Computed values

A neutral tin self-interstitial in ZrTi2SnS8 in No. 10 (vs. pure elements, 24 atoms/cell) was studied in DFT-LDA (remark: doubtful: it includes the strain energy of another functional's geometry), where its defect formation energy equals -0.53 eV.